Calculated properties

- ordered Ta0.5Nb0.5N in Fmmm: r2SCAN (remark: doubtful: the cell and its end members may not have kept one structure) mixing enthalpy with respect to Pm-3m NbN and Pm-3m TaN -5.684 meV atom⁻¹